1. NaLiAu2Pb2Te4 (P2), -3% uniaxial strain along [100]: DD-r2SCANH calculated E_g^dir 2.086 eV
2. InGa2BP4 (R3m), -0.5% biaxial strain in the (0001) plane: DFT-r2SCAN calculated E_g^dir 0.363 eV